First-principles data

Compound	System	Method	Remark	Stable charge state q at EF = EV (4H-SiC) [e]	q at EF = E_CBM (4H-SiC) [e]
interstitial C defect in the near-interface region of a SiO2/4H-SiC(1-100) stack	interface 2, site 6.2 Å inside 4H-SiC, bonding (1C, 2Si) at +2 and 4Si at -2	HISS	one site in one model; shallow levels aren't counted; the defect moves or rebonds away from this site; its depth differs with its charge	2	-2